Simulation summary

- elementary step H2* → 2H* on Mo(110) in the presence of 2.9 (CH3)3CN* per nm², in-plane cell area 1.75 nm²: rev-vdW-DF2 H-H distance in the transition state (breaking bond) 1.05 Å, magnitude of the transition state's imaginary frequency (rigid slab) 712 cm-1, net Bader charge on the adsorbate in the transition state -0.34 e, zero-point correction to the forward barrier -0.07 eV
- a-SiO2 (4.1 OH/nm²), reaction O-H* + Ru(chd)(CO)3 → O-Ru(CO)3(chd·H)* (Ru(chd)(CO)3 = tricarbonyl(1,3-cyclohexadiene)ruthenium) at a full inhibitor layer of acetic acid (bound by AcOH + OH* → C2H3O2* + H2O; 3.4 per nm²), A = 1.45 nm² per cell: HSE06-D3(BJ)//r²SCAN+rVV10 (remark: not checked against measurements; one patch of a glass that a learned potential made; the slab has a lower form) transition-state energy (relative to the separated reactants) 2.61 eV, activation barrier (from the adsorbed state) 3.35 eV, shift of the transition-state energy by the inhibitor (inhibited less uninhibited surface, each at its best site) 2.74 eV, reaction energy (from the separated reactants to the adsorbed products) 1.46 eV
- decomposition CH3CH2CH3* → CH3CH2CH2* + H* over MnP-structured RhSi (011), Si termination, axes b < a < c: harmonic transition-state theory on optB88-vdW//rev-vdW-DF2 (remark: the same calculation in rev-vdW-DF2 missed its lab check on barriers) log10 of the forward rate constant in s⁻¹ (200 °C) -0.4, log10 of the forward rate constant in s⁻¹ (300 °C) 1.7, log10 of the forward rate constant in s⁻¹ (400 °C) 3.2, log10 of the backward rate constant in s⁻¹ (300 °C, per site at unit coverages) 0.0, log10 of the reaction probability per collision from the gas (300 °C) -9.7
- hydroxylated monoclinic ZrO2(-111), with 4.5 bridging OH per nm², O atom (bonded to H and C; donating an H bond to O) of intact adsorbed acetic acid, coverage 0.75 per nm²: r²SCAN+rVV10 (remark: at best metastable, as a reacted form is lower; a bond of the surface opens) bond length O-H 1.10 Å, bond length O-C 1.28 Å, hydrogen-bond length from H to its acceptor (donated to O) 1.35 Å, height above the adsorbate-free surface's top heavy atom 1.8 Å
- isolated neutral As–Ir atom pair, lowest-lying state found, measured from the free-atom dissociation limit: scalar-relativistic Hartree-Fock (remark: not checked against measurements) interaction energy (0.8 Å apart) 520.6 eV, interaction energy (0.9 Å apart) 321.1 eV
- elementary step HCN* → CN* + H* at the Al/Co-terminated (110) surface of CoAl: rev-vdW-DF2 (remark: not checked against measurements) reaction energy (each species adsorbed separately) -0.03 eV
- NH2/NH-terminated amorphous Si3N4 (4.3 NH2/nm², 4.3 NH/nm²), reaction N-H* + HfCl4 → N-HfCl3* + HCl at a full inhibitor layer of butylamine (bound by BuNH2 → C4H11N*; 1.7 per nm²), 1.16 nm² supercell, gas pressure 10 Pa: transition-state theory on r²SCAN+rVV10 (remark: not checked against measurements; its edge-sharing tetrahedra may be unusually reactive; no saddle was found; one patch of a glass that a learned potential made; the products lie above the transition state; the slab has a lower form; with estimated vibrations) log10 of the reaction probability per collision (250 °C) 0.0
- MgO [Fm-3m], 300 K, relaxation-time approximation: HSE06 (partly with r²SCAN force constants) + Boltzmann transport (3- and 4-phonon and isotope scattering) phonon mean free path (below which 10% of the heat is carried) 6.6 nm, phonon mean free path (below which 50% of the heat is carried) 41 nm, phonon mean free path (below which 90% of the heat is carried) 2000 nm
- AlN, N on the Al site, charge +3, spin 1/2, about Cs symmetry, nucleus: Al with 4 N at 1.88 to 1.91 Å, 4.77 Å from the atom with the most spin, mean of 2 alike: PBEsol on HSE06 geometries net spin on the atom (in its Voronoi cell) 0.001 electrons
- ligand-transfer intermediate in the gas-phase reaction ZnCl2 + AlI3 → ZnClI + AlClI2, singlet, both breaking and forming bonds present: ωB97X-D3(BJ) Zn-Cl distance (bond that the reaction breaks) 2.52 Å, Zn-Cl Mayer bond order (bond that the reaction breaks) 0.39, Al-I distance (bond that the reaction breaks) 2.56 Å, Al-I Mayer bond order (bond that the reaction breaks) 0.80, Zn-I distance (bond that the reaction forms) 2.69 Å, Zn-I Mayer bond order (bond that the reaction forms) 0.58
- zinc-blende Si0.5Ge0.5 [No. 216], B in an interstitial position, an ordered alloy, charge 0, spin 1/2, about Cs symmetry, nucleus: Si with 4 Ge at 2.32 to 2.41 Å, 2.32 Å from the atom with the most spin, mean of 2 alike: HSE06 (remark: this charge is never the stable one) net spin on the atom (in its Voronoi cell) 0.035 electrons, net s spin on the atom (in its PAW sphere) 0.003 electrons, net p spin on the atom (in its PAW sphere) 0.003 electrons, net d spin on the atom (in its PAW sphere) 0.004 electrons
- gas-phase dissociation MoCl5(NMe3) → MoCl4(NMe3) + Cl: PBE0-D3(BJ)//ωB97X-D3(BJ) (remark: not checked against measurements) bond dissociation energy at 0 K 1.58 eV
- diamond cubic Si [Fd-3m], Ga on Si's site next to a vacancy of Si, charge -1, spin 1, about C3v symmetry, nucleus: Si with 4 Si at 2.36 to 2.37 Å, 3.97 Å from the atom with the most spin, mean of 6 alike: DD-PBE0 on HSE06 geometries net spin on the atom (in its Voronoi cell) 0.031 electrons
- gas-phase dissociation HfMeCl2 → HfMeCl + Cl: CCSD(T)//ωB97X-D3(BJ) (remark: not checked against measurements; spin-contaminated) bond dissociation energy at 0 K 5.20 eV
- the reaction HCl* → Cl* + H* on Ir(111) precovered with 6.8 Cl per nm², 1.03 nm² cell: harmonic transition-state theory on r²SCAN+rVV10//rev-vdW-DF2 (remark: the same calculation in rev-vdW-DF2 missed its lab check on clean surfaces' barriers; any barrier to entering the layer is left out) log10 of the reaction probability per collision from the gas (300 °C, if the layer doesn't block it) -0.1
- IrGe4 [P3121], r2SCAN structure: r²SCAN mean Fermi velocity 3.60 ×10⁵ m/s
- monoclinic HfO2, Ta substitutional on Hf, q = +1, w/o free-carrier scattering, directional avg.: PBEsol (partly with r²SCAN force constants) + T-matrix and Boltzmann transport (remark: the same calculation in r2SCAN missed its lab check on dopants that give free carriers; the defect's scattering is probably a little low; the change in the bonds probably reaches beyond the atoms calculated; the host's anharmonic force constants fit less well than usual) threshold defect concentration (lowering the lattice thermal conductivity at 300 K by 10%) 6.1e+20 cm⁻³
- bare amorphous InGaZnO4, C atom (bonded to 3 H and N; C-N 1.47 Å) of intact adsorbed (3-dimethylaminopropyl)dimethylindium, coverage 0.86 per nm²: r²SCAN ΔSCF on r²SCAN+rVV10 geometries (remark: its lab check passed, but had no case like this; one small patch, and a learned potential made the glass; partly dissociated, with a bond stretched by over 18%; at best metastable, as a reacted form is lower) core-level C 1s binding energy (from the vacuum level of the adsorbate-free surface, calibrated to one measured line) 292.88 eV
- antipolar orthorhombic (Pbca) HfO2 with Al on 3.12% of the cation sites and Nb on 3.12% of the cation sites, stress-free, one quasi-random Hf30AlNbO64 cell: r²SCAN (remark: not checked against measurements) energy relative to the polar Pca21 phase -9.5 meV per formula unit
- rutile-phase TiO2 containing 4 In in place of Ti and 2 vacant O sites per 8 formula units, lowest arrangement found, stress-free, space group Imma, the ideal rutile cell's axes a ≤ b: LDA (remark: the same calculation in PBEsol on the r2SCAN+rVV10 structure missed its lab check; the rutile cell is probably only metastable) optical permittivity along a 4.69, optical permittivity along b 4.69, optical permittivity along c 5.37
- self-supporting (001)-cut sheet of tetragonal anatase (I41/amd) TiO2 made up of 4 layers of cations, zero adsorbate coverage: r²SCAN+rVV10 (remark: not checked against measurements) effective coordination number in cation layer 1 (counted from the surface, mean of both faces) 4.2, effective coordination number in cation layer 2 (counted from the surface, mean of both faces) 6.0
- (110) surface of non-polar orthorhombic (Pbcn) Hf0.5Zr0.5O2, with water at a chemical potential of -1.0 eV from a free molecule's energy at 0 K, lowest termination found: r²SCAN+rVV10 (remark: not checked against measurements) surface energy 1.75 J/m², water coverage 0 H2O per nm²
- gas-phase dissociative ionization e⁻ + La(vinyl)Cl2 → La(vinyl)Cl⁺ + Cl + 2 e⁻: B2GP-PLYP-D3(BJ)//ωB97X-D3(BJ) (remark: not checked against measurements) thermochemical threshold energy at 0 K 10.75 eV
- CaIn [I4/mmm], r2SCAN structure: r²SCAN + Boltzmann transport with a constant mean free path (remark: not checked against measurements) transverse orbital magnetoresistance Δρ/ρ (averaged over three axes, with field times mean free path at 100 T nm) 1.6 %, transverse orbital magnetoresistance Δρ/ρ (averaged over three axes, with field times mean free path at 1000 T nm) 33 %, longitudinal orbital magnetoresistance Δρ/ρ (averaged over three axes, with field times mean free path at 100 T nm) 0.72 %, longitudinal orbital magnetoresistance Δρ/ρ (averaged over three axes, with field times mean free path at 1000 T nm) 11 %